Computed values

HSE06 gives K2AgSb (space group Cmcm) (under uniaxial strain of -2.25% in the [100] direction) a computed minimum direct energy gap of 1.942 eV, a strain-induced change in total energy of 2.169 meV per atom and a uniaxial normal stress (compression negative) of -0.880 GPa.
MACE-MPA-0 (machine-learned potential) predicts that ScPt2Zn (space group I4/mmm) (under uniaxial strain of -1.5% in the [100] direction) has a frequency of the lowest Γ-point optical mode (negative values denote imaginary frequencies) of 89.67 1/cm.
LDA predicts that ZnAl2SeTe3 (space group P1) has a volume per atom of 27.7 Å³ per atom.
SOGGA gives FePt2Hg (space group P4/mmm) (remark: without LO-TO splitting) a highest phonon wavenumber at q = 0 (without LO–TO splitting) of 266 1/cm.
r²SCAN+SOC gives TaNb3V4Al4 (space group Pmm2) (+0.5% isotropic strain within the (001) plane) a computed band gap of 0.00 eV.
r2SCAN predicts that CaCN2 (calcium cyanamide) (space group P6_3/mmc) (remark: doubtful) has an orientation-averaged phonon thermal conductivity at 300 K of 17.22 W/m-K, an in-plane (⊥ c) lattice thermal conductivity at 300 K of 18.01 W/m-K, a phonon thermal conductivity along the c-axis at 300 K of 15.65 W/m-K and an isotropic average of the lattice thermal conductivity tensor at 300 K in the absence of isotopic disorder of 17.49 W/m-K.
r2SCAN gives KIrS2 (space group R-3m) a crystallographic density D_x of 5.144 g/cm³, a ⟨d_NN⟩ of 2.541 angstrom, a length of lattice vector a of 3.671 angstrom, a c lattice constant of 24.52 angstrom and an average of the 2 shortest interatomic distances from the K site of 2.951 angstrom.
r2SCAN predicts that In5AlAs3Bi3 (space group P3m1) (under uniaxial strain of -2% in the [11-20] direction) (remark: without LO-TO splitting) has a highest phonon wavenumber at q = 0 (without LO–TO splitting) of 342 1/cm.
HLE16 predicts that BaSrScSbO6 (space group Cm) has a mean electronic dielectric constant ε_∞ of 4.009 and an isotropically averaged refractive index n(λ → ∞) of 2.002.
r2SCAN gives NbWHfC3 (space group P3m1) a crystallographic density D_x of 9.604 g/cm³, a ⟨d_NN⟩ of 2.042 angstrom, a length of lattice vector a of 3.419 angstrom, a c lattice constant of 8.391 angstrom and an average of the 4 shortest interatomic distances from the Hf site of 2.163 angstrom.
PBEsol gives BaSr2PbSb2O (space group I4mm) (remark: doubtful) a reciprocal of the direction-averaged inverse hole effective mass of 0.241 m_0.
r2SCAN gives SrMgSi3 (space group I-4m2) a volume per atom of 21.1 Å³ per atom.
HSE06 gives Cu2MnTiS2Se2 (space group Fmm2) (remark: not the ground state) a largest single-site spin moment (m_max) of 4.468 Bohr magnetons.
PBEsol gives K3AlP2 (space group Ibam) a computed band gap of 0.91 eV.
PET-OMat-S (machine-learned potential) predicts that RuIr2CuAl4 (space group P4mm) has an incompressibility of 187 GPa.
r2SCAN gives Pd2B (space group C2/m) a room-temperature resistivity of 15.0 μΩ-cm.
WC gives CuV2O6 (space group P-1) (-0.5% uniaxial strain along [001]) a net spin moment of 0.11 Bohr magnetons per atom.
PBEsol+DMFT gives Mn3CdTe4 (space group P-43m) (remark: not the ground state) a maximum PM-phase persistent d-shell moment of 4.827 Bohr magnetons and a largest instantaneous d-shell magnetic moment of 4.845 Bohr magnetons.
r2SCAN gives CaSr3Zn2 (space group P4mm) (with the lattice vectors of BaSr3Zn2) a density of states within about 0.2 eV of the Fermi energy of 0.874 states/eV per atom, a directionally averaged bare plasma frequency of 3.579 eV, a Drude ħω_p (ab-plane component) of 3.669 eV, an intraband plasma frequency ω_p (E ∥ c) of 3.391 eV, an orientation-averaged ρλ product of 20.67 10⁻¹⁶ Ω m² and a resistivity–mean free path product in the basal plane of 19.64 10⁻¹⁶ Ω m².
LDA predicts that Rb2TeO2F4 (space group I4/m) (-2.4% uniaxial strain along [001]) has a volume per atom of 16.2 Å³ per atom.
r2SCAN gives In3GaN2As2 (space group Cm) (-0.5% biaxial strain in the (010) plane) a maximum distance from N to its first-shell neighbors of 2.262 angstrom and a perpendicular strain ε_⊥ along the (010) normal of 0.348 %.
BEEF-vdW gives HfPt2S4Se2 (space group P-3m1) (remark: doubtful: it relaxed to a cell whose proportions differ from the given one's by over 8%) a reciprocal of the direction-averaged inverse hole effective mass of 1.815 m_0, a modulus of rigidity (Hill average) of 16.33 GPa, a Hill-averaged Young's modulus of 40.63 GPa, a C11 of 128.3 GPa and a C12 of 31.52 GPa.
PBEsol predicts that InAl3N4 (space group Pm) has a computed minimum direct energy gap of 2.090 eV.
LDA gives Sc2Te3 (scandium(III) telluride) (space group Immm) (remark: without LO-TO splitting) a highest phonon wavenumber at q = 0 (without LO–TO splitting) of 242 1/cm.
PBEsol on HSE06 bands with spin–orbit coupling predicts that Ba2AuSb (space group R-3m) has an isotropic average of the electron mobility at T = 300 K of 316.4 cm² V⁻¹ s⁻¹ and a 300 K hole mobility μ_p, avg. over crystal directions of 123.5 cm² V⁻¹ s⁻¹.
r2SCAN predicts that AgZn2Ga (space group R3m) has a computed band gap of 0.00 eV.
r²SCAN+D3(BJ)-ATM gives Li2Ca4PNSe2 (space group I4/mmm) a volume per atom of 21.5 Å³ per atom.
MS-PBEl gives La2AgMg (space group Amm2) a mean carrier speed at the Fermi energy of 3.093 10⁵ m/s.
rVV10 gives NbSe3S8 (space group C2) a volume per atom of 22.9 Å³ per atom.
r2SCAN predicts that Ag3HF2 (space group P-3m1) (with the lattice vectors of Na3HF2) has a density of states within about 0.2 eV of the Fermi energy of 0.070 states/eV per atom.
PET-OMAD-S (machine-learned potential) predicts that MgSeO (space group P213) has a modulus of rigidity (Hill average) of 35.85 GPa, a Hill-averaged Young's modulus of 93.72 GPa, a highest Gamma-point phonon wavenumber of the calculated cell of 540.4 1/cm, a ΔH_mix relative to MgO2 (Pa-3) and MgSe2 (Pa-3) of -3.985 meV per atom, a Poisson's ratio ν_H in the Hill approximation of 0.307 and an aggregate compressional wave velocity V_P of 5.358 km s⁻¹.
HSE06 predicts that Ga2In2BN5 (space group Imm2) has a computed minimum direct energy gap of 1.864 eV.